DFT results

amorphous SiO2 surface bearing 4.1 OH groups per nm², reaction [C7H17NO2Si]H* + HfCl4 → [C7H17NO2Si]HfCl3* + HCl at a full inhibitor layer of (3-aminopropyl)triethoxysilane (bound by APTES + H* → SiC7H18NO2* + C2H6O; 1.4 per nm²), less one molecule per cell,, lateral cell area 1.45 nm², under 10 Pa of gas
functional: transition-state theory on HSE06-D3(BJ)//r2SCAN+rVV10
remark: not checked against measurements; no saddle was found; one patch of a glass that a learned potential made; the products lie above the transition state; the slab has a lower form; with estimated vibrations
log10 of the net turnover frequency in s⁻¹ at 150 °C, neglecting competing reactions: -15.3
log10 of the net turnover frequency in s⁻¹ at 250 °C, neglecting competing reactions: -9.9
log10 of the net turnover frequency in s⁻¹ at 350 °C, neglecting competing reactions: -6.2